First-principles data

compound	system	functional	germanium–fluorine Wiberg bond order (WBO)	Ge–oxo Wiberg bond index
GeOF<sub>2</sub>²⁻ (aq)	trigonal pyramidal, singlet	ωB97M-V/SMD//B3LYP-D4 with no outer waters	0.45	1.11